| Crystal | Space group | Case | Functional | Remark | Result |
|---|---|---|---|---|---|
| gas-phase dissociation SnMe2(OMe) → SnMe2 + OCH3 | - | - | PBE0-D3(BJ)//ωB97X-D3(BJ) | not checked against measurements | 0 K bond dissociation energy 2.16 eV |
| amorphous InGaZnO4 | - | reaction In-O + H2O → In-OH + H-O of one molecule with one In-O bond, at one 2.27 Å bond picked as typical, with the attacked In bonded to 6 O, and the leaving O to 2 Ga, 1 Zn and 1 In at angles of 95°, 96° and 96° to the bond | r2SCAN+rVV10 | a learned potential made the glass; other bonds change too; the attacked bond doesn't fully break; a higher saddle may lie on the way | zero-point energy correction to the transition-state energy relative to the free gas and the empty glass 0.00 eV |
| La3Li4Ge4 | Immm, no. 71 | r2SCAN-relaxed structure, a < b < c | r2SCAN + spin-orbit coupling | - | mean Fermi velocity vF 4.30 ×10⁵ m/s |
| rhombohedral HfO2 (111) slab model (space group R3, No. 146, 5 cation layers, no substrate) | - | indexed on a 5.1 × 5.1 × 5.1 Å cell, at +1.5% biaxial strain, bare, faces named by its polarization as cut | PBEsol on r2SCAN+rVV10 geometries | not checked against measurements | energy of the equally strained parent crystal relative to the unstrained bulk monoclinic (P21/c) phase 209.7 meV per cation |